DFT results

- Ca3SiO5 (P4/ncc): r²SCAN E_f -3.29 eV per atom [experimental value: Ca3SiO5 (phase not stated): formation enthalpy = -688.4 kcal/mol (298 K)]
- cubic PaRu3 (Pm-3m, #221): GGA-PBE E_f -0.35 eV per atom
- monoclinic Sr2AlH4I3 (P21, #4): PBEsol, at the ground state's structure Ce(III) 5d level depth below E_C (est.) 1.71 eV
- tetragonal TlPb2O2Br (P4mm, #99): HSE06+D3 calculated lowest direct bandgap 1.99 eV, D_calc 8.76 g/cm3, signed distance to the hull of all other phases (positive above) 36 meV atom⁻¹
- (041)-oriented orthorhombic Ac2Pd2Hg surface (Cmmm, #65): r²SCAN+rVV10 vacuum work function 2.99 eV
- Ag(100)|NiO|MgO|NiO at +1.3% strain: VASP (PBE+U) E_vac − E_F 3.60 eV, E_ord 64.0 meV, interface separation work (W_sep) 0.492 J/m2
- monoclinic NaDyCl4 (P2/c, #13): r²SCAN+rVV10 E_f -2.51 eV per atom
- (110)-oriented orthorhombic ThRu2B2 surface (Fddd, #70): r²SCAN vacuum work function 4.40 eV
- tetragonal CuGa5Te8 (P-42m, #111): r²SCAN+rVV10 magnetization M 0.00 μB/atom
- ZrSnS3 (Pnma): r²SCAN+rVV10 D_calc 4.24 g/cm3, signed distance to the hull of all other phases (positive above) -15 meV atom⁻¹, atomization energy per atom 5.04 eV per atom [experimental value: density = 4.302 g/cm³ (orthorhombic, calculated from X-ray cell)]
- cubic GaAcO3 (Pm-3m, #221): r²SCAN magnetization M 0.00 μB/atom
- Si: silicon with 1 Al and 1 F added, in charge state +1, structure a33fa4: our DFT code (PBEsol) energy relative to the starting structure -0.31 eV
- orthorhombic PdCuZn2 (Pmmn, #59): r²SCAN magnetization M 0.00 μB/atom
- GaAs doped with carbon to 10^15.4 atoms/cm³ and grown at a temperature of 480 °C (anion share 0.8): VASP (PBEsol) log10 hole carrier concentration (cm-3) 16.42, supersaturation Δμ 1.12 eV
- Ca2NdNbO6 (R3), U: 5, valence: 3: r²SCAN+U, with Nd³⁺ and U = 5 eV top of the occupied 4f states (r2SCAN+U) -2.1 eV, lowest empty 4f level in r2SCAN+U 5.0 eV
- monoclinic Hg(HF)(AsF6)2 (P21/c, #14): r²SCAN E_f -2.10 eV per atom
- Y5Si3 (P63/mcm), (10-10) surface: GGA-PBE surface energy per unit area 1.30 J/m2
- (001)-oriented C11b Zr2Pd surface: r²SCAN+rVV10 surface energy per unit area 1.94 J/m2
- monoclinic CaY2Pd2 (C2/m, #12): r²SCAN largest atomic magnetic moment 0.06 Bohr magnetons, volume magnetization μ_0M 0.01 T, absolute spin polarisation at the Fermi level 1 %, energy gain of the FM state over the most stable alternative spin configuration 24 meV per magnetic atom
- TbGaI (P-3m1): vdW-DF3-opt2 E_f -1.08 eV per atom
- (110)-oriented cubic BaMo3B3 surface (Pm-3n, #223): r²SCAN surface energy per unit area 1.08 J/m2
- (001)-oriented tetragonal BaNiGa3 surface (I4mm, #107), non-spin-polarized: r²SCAN surface energy per unit area 0.61 J/m2
- (110)-oriented cubic BaSrPdBi surface (F-43m, #216): r²SCAN+rVV10 vacuum work function 2.54 eV
- tetragonal Cs2Cu9Te2Se5 (I4mm, #107): GGA-PBE magnetization M 0.00 μB/atom